Within optB86b-vdW, ZrTiSi4 (F222) (+1.6% biaxial strain in the (010) plane, other dimensions held) is found to have a density of states within about 0.2 eV of the Fermi level of 0.369 states/eV per atom, an energy relative to the unstrained cell of 9.188 meV/atom and a mean in-plane stress, positive in tension of 5.871 GPa.
Within TPSS, hexagonal TaScNO (P-6m2) is found to have a density of states within about 0.2 eV of the Fermi level of 0.524 states/eV per atom.
orthorhombic AlInAsN (Pmm2) (+1.5% biaxial strain in the (001) plane, other dimensions held) was studied in PBE (remark: doubtful: the k-mesh, or the interpolation on it, may be too coarse), where its density of states within about 0.2 eV of the Fermi level equals 0.279 states/eV per atom.
tetragonal Fe-Co compound FeCo4 (I4/mmm) was studied in PBEsol, where its density of states within about 0.2 eV of the Fermi level equals 0.966 states/eV per atom, its spin polarisation near the Fermi level equals -58.97 % and its largest spin moment on one atom equals 2.431 μB.
Within r²SCAN+SOC, monoclinic Sn2STe (Pm) (on the lattice of Ge2STe) is found to have a density of states within about 0.2 eV of the Fermi level of 0.162 states/eV per atom.
Within r²SCAN+rVV10, hexagonal SnSSe (P63mc) is found to have a density of states within about 0.2 eV of the Fermi level of 0.341 states/eV per atom.
tetragonal Li-La-Ag compound LiLaAg2 (P4/mmm) (+0.8% uniaxial strain along [110]) was studied in PW91, where its density of states within about 0.2 eV of the Fermi level equals 0.668 states/eV per atom, its mean Fermi velocity equals 5.150 10⁵ m/s, its energy relative to the unstrained cell equals 0.105 meV/atom and its uniaxial stress, positive in tension equals 0.249 GPa.
tetragonal lead titanium hafnium oxide (PbTi2HfO6) (P4/mmm) was studied in PBE, where its density of states within about 0.2 eV of the Fermi level equals 0.332 states/eV per atom.
AgCuPdAl (F-43m) was studied in PBEsol, where its density of states within about 0.2 eV of the Fermi level equals 0.323 states/eV per atom and its mean Fermi velocity equals 10.80 10⁵ m/s.
rhombohedral WTaCN (R3m) was studied in LAK, where its density of states within about 0.2 eV of the Fermi level equals 0.298 states/eV per atom and its mean Fermi velocity equals 6.923 10⁵ m/s.
monoclinic calcium hafnium ruthenium oxide (Ca2HfRuO6) (C2/m) was studied in PBE, where its density of states within about 0.2 eV of the Fermi level equals 0.324 states/eV per atom, its spin polarisation near the Fermi level equals -99.91 % and its largest spin moment on one atom equals 1.091 μB.
orthorhombic zirconium tantalum silicide (ZrTaSi2) (Pmmm) was studied in PBE, where its density of states within about 0.2 eV of the Fermi level equals 0.528 states/eV per atom.
trigonal PtSiCSn (P3m1) (+0.75% biaxial strain in the (0001) plane) was studied in r²SCAN+rVV10, where its density of states within about 0.2 eV of the Fermi level equals 0.279 states/eV per atom.
Sr2MnVO6 (Pmm2) (on the lattice of Ba2MnVO6) was studied in r2SCAN, where its density of states within about 0.2 eV of the Fermi level equals 0.061 states/eV per atom, its spin polarisation near the Fermi level equals 100 % and its largest spin moment on one atom equals 3.320 μB.
Within PBE+D4, hexagonal Mg-Li compound Mg7Li (P-6m2) is found to have a density of states within about 0.2 eV of the Fermi level of 0.387 states/eV per atom.
Within r²SCAN+rVV10, rhombohedral In4C2Ge (R3m) (at 8 GPa) is found to have a density of states within about 0.2 eV of the Fermi level of 0.297 states/eV per atom.